| crystal | system | theory | remark | result |
|---|---|---|---|---|
| the gas-phase reaction CF2CO → CF2 + CO | - | PBE0-D3(BJ) | not checked against measurements | 298 K enthalpy of reaction 56.6 kJ/mol; Δ<sub>r</sub>S(298 K, 1 bar) 150 J/(mol K) |
| bare Pt(111) | reaction Ru(dmbd)(CO)3 → Ru(dmbd)(CO)2* + CO* (dissociative adsorption; dmbd = 2,3-dimethylbutadiene), 1.07 nm² cell | rev-vdW-DF2//r²SCAN+rVV10 | r2SCAN+rVV10 missed its lab check on barriers; its electronic state is in doubt | energy barrier measured from the adsorbed state 0.13 eV; energy of the transition state above the separated reactants -2.27 eV; barrier for the reverse reaction 0.72 eV |
| breaking of the silicon–silicon bond in Si(GeH<sub>3</sub>)<sub>2</sub>(OH)-SiH<sub>3</sub> (a molecular model of SiGe) by the OH⁻ ion in water | associative pathway, 3 additional explicit waters, etchant concentration 1 mol/L | r²SCAN-D4/SMD//B3LYP-D4 | this method missed its lab check; the change with temperature is unreliable | log10 k (Eyring, per bond, k in s⁻¹, 80 °C, 1 M etchant) 4.1 |
| amorphous Si3N4 with 4.3 NH2 and 4.3 NH per nm² | reaction N-H* + HfCl4 → N-HfCl3* + HCl at a full inhibitor layer of trichloro(propyl)silane (bound by Si(nPr)Cl3 + H* → SiC3H7Cl2* + HCl; 2.6 per nm²), less one molecule per cell,, 1.16 nm² cell | rev-vdW-DF2//r²SCAN+rVV10 | not checked against measurements; its edge-sharing tetrahedra may be unusually reactive; one patch of a glass that a learned potential made; the slab has a lower form | reaction energy from the separated reactants to the separated products 0.95 eV |